Calculated properties

[r2SCAN] PbS2 (I4/mcm), +3.6% uniaxial strain along [100], other dimensions held: E_strained − E_unstrained = 7.277 meV atom⁻¹, uniaxial stress (+ tensile, − compressive) = 2.599 GPa
[r2SCAN] w-boron nitride, +0.75% shear strain between [11-20] and [1-100]: E_strained − E_unstrained = 0.436 meV atom⁻¹, stress in shear = 3.155 GPa
[PET-MAD-S 1.6 (machine-learned potential)] B1 cadmium selenide, +2.4% biaxial strain in the (110) plane, other dimensions held: E_strained − E_unstrained = 10.95 meV atom⁻¹, average in-plane normal stress (+ tensile, − compressive) = 3.069 GPa
[r2SCAN+D3(BJ)] AcHgO6I (P312), -1.5% biaxial strain in the (0001) plane: E_strained − E_unstrained = 4.727 meV atom⁻¹, average in-plane normal stress (+ tensile, − compressive) = -3.249 GPa
[PET-OMAD-S+D3(BJ) (machine-learned potential)] InGaZnO4 (IGZO) (R3m), +0.5% biaxial strain in the (10-10) plane: E_strained − E_unstrained = 0.425 meV atom⁻¹, average in-plane normal stress (+ tensile, − compressive) = 1.169 GPa
[PBEsol] Al2BP3 (I-4m2), +2.25% shear strain between [110] and [001]: E_strained − E_unstrained = 1.860 meV atom⁻¹, stress in shear = 1.537 GPa
[LDA] CdI2-type hafnium diselenide, -0.75% biaxial strain in the (0001) plane: E_strained − E_unstrained = 1.596 meV atom⁻¹, average in-plane normal stress (+ tensile, − compressive) = -1.073 GPa
[SevenNet-0+D3(BJ) (machine-learned potential)] CdHOBr (P63mc), +4.5% biaxial strain in the (0001) plane: E_strained − E_unstrained = 14.71 meV atom⁻¹, average in-plane normal stress (+ tensile, − compressive) = 3.041 GPa
[Stillinger-Weber (force field)] Hg4ZnSe2Te3 (R3m), -3% biaxial strain in the (11-20) plane: E_strained − E_unstrained = 12.69 meV atom⁻¹, average in-plane normal stress (+ tensile, − compressive) = -2.260 GPa
[r2SCAN+D3(BJ)] scheelite-type scandium vanadate, +1.5% biaxial strain in the (001) plane, other dimensions held: E_strained − E_unstrained = 6.455 meV atom⁻¹, average in-plane normal stress (+ tensile, − compressive) = 6.425 GPa
[r2SCAN] MgCdSSe (P3m1), +3% biaxial strain in the (0001) plane, other dimensions held: E_strained − E_unstrained = 17.06 meV atom⁻¹, average in-plane normal stress (+ tensile, − compressive) = 3.318 GPa
[r2SCAN] GaAl2P2Sb (I-4m2), +3% biaxial strain in the (001) plane, other dimensions held: E_strained − E_unstrained = 20.53 meV atom⁻¹, average in-plane normal stress (+ tensile, − compressive) = 4.487 GPa
[r2SCAN] Na3Li3TePo2 (Imm2), +1.5% uniaxial strain along [001]: E_strained − E_unstrained = 0.605 meV atom⁻¹, uniaxial stress (+ tensile, − compressive) = 0.444 GPa
[EAM (force field)] PtAu4 (I4/m), +0.75% biaxial strain in the (100) plane: E_strained − E_unstrained = 0.879 meV atom⁻¹, average in-plane normal stress (+ tensile, − compressive) = 0.868 GPa
[PBEsol] Mg3Cd3Se5Te (P3m1), -0.8% uniaxial strain along [0001]: E_strained − E_unstrained = 0.279 meV atom⁻¹, uniaxial stress (+ tensile, − compressive) = -0.392 GPa
[rVV10] hexagonal lanthana (P-3m1), +0.8% biaxial strain in the (10-10) plane: E_strained − E_unstrained = 0.742 meV atom⁻¹, average in-plane normal stress (+ tensile, − compressive) = 0.908 GPa
[PBEsol+D3(BJ)] BeZnTe2 (R3m), +1.2% biaxial strain in the (0001) plane: E_strained − E_unstrained = 2.378 meV atom⁻¹, average in-plane normal stress (+ tensile, − compressive) = 1.448 GPa
[PBEsol] Ba3Lu4O9 (R32), +5.4% shear strain between [11-20] and [1-100]: E_strained − E_unstrained = 8.497 meV atom⁻¹, stress in shear = 3.176 GPa
[PET-OMat-S (machine-learned potential)] WP2 (tungsten diphosphide) (C2/m), -3% biaxial strain in the (100) plane: E_strained − E_unstrained = 28.00 meV atom⁻¹, average in-plane normal stress (+ tensile, − compressive) = -10.53 GPa
[MS2] VCoSi (F-43m), +2.4% biaxial strain in the (001) plane: E_strained − E_unstrained = 16.42 meV atom⁻¹, average in-plane normal stress (+ tensile, − compressive) = 8.266 GPa
[r2SCAN] InGa5Bi6 (P3m1), -3% biaxial strain in the (0001) plane, other dimensions held: E_strained − E_unstrained = 20.04 meV atom⁻¹, average in-plane normal stress (+ tensile, − compressive) = -3.373 GPa
[SevenNet-l3i5 (machine-learned potential)] ceria (CeO2) (Fm-3m), -4.5% biaxial strain in the (110) plane: E_strained − E_unstrained = 47.84 meV atom⁻¹, average in-plane normal stress (+ tensile, − compressive) = -13.08 GPa
[SevenNet-l3i5+D3(BJ) (machine-learned potential)] tetragonal PbTiO3 (P4mm), +0.75% uniaxial strain along [110]: E_strained − E_unstrained = 0.337 meV atom⁻¹, uniaxial stress (+ tensile, − compressive) = 1.137 GPa
[PET-MAD-S 1.6 (machine-learned potential)] GaAl2PAs2 (I-4m2), -1% uniaxial strain along [001]: E_strained − E_unstrained = 0.515 meV atom⁻¹, uniaxial stress (+ tensile, − compressive) = -0.738 GPa
[r2SCAN] huanzalaite (magnesium tungstate), +1% biaxial strain in the (001) plane: E_strained − E_unstrained = 1.753 meV atom⁻¹, average in-plane normal stress (+ tensile, − compressive) = 2.523 GPa
[PET-OMat-S+D3(BJ) (machine-learned potential)] BaWSe4 (I4_1/amd), +1% biaxial strain in the (001) plane: E_strained − E_unstrained = 1.052 meV atom⁻¹, average in-plane normal stress (+ tensile, − compressive) = 0.466 GPa
[PET-OMAD-S (machine-learned potential)] Sc2InGaN4 (R3m), +2.4% uniaxial strain along [0001]: E_strained − E_unstrained = 6.543 meV atom⁻¹, uniaxial stress (+ tensile, − compressive) = 8.104 GPa
[PBEsol] MgCd2Zn2S5 (Imm2), +0.5% biaxial strain in the (001) plane: E_strained − E_unstrained = 0.215 meV atom⁻¹, average in-plane normal stress (+ tensile, − compressive) = 0.313 GPa
[PBEsol] Mg3BN3 (P4/mmm), -3% biaxial strain in the (001) plane: E_strained − E_unstrained = 18.64 meV atom⁻¹, average in-plane normal stress (+ tensile, − compressive) = -9.854 GPa
[PBEsol] Ca3PBr3 (Pm-3m), -1.5% uniaxial strain along [001], other dimensions held: E_strained − E_unstrained = 2.115 meV atom⁻¹, uniaxial stress (+ tensile, − compressive) = -1.567 GPa
[PBEsol] MgZrN2 (R-3m), -2% biaxial strain in the (0001) plane: E_strained − E_unstrained = 15.30 meV atom⁻¹, average in-plane normal stress (+ tensile, − compressive) = -10.94 GPa
[r2SCAN] CsRbGeBr4 (I4mm), +2% biaxial strain in the (110) plane, other dimensions held: E_strained − E_unstrained = 3.502 meV atom⁻¹, average in-plane normal stress (+ tensile, − compressive) = 0.696 GPa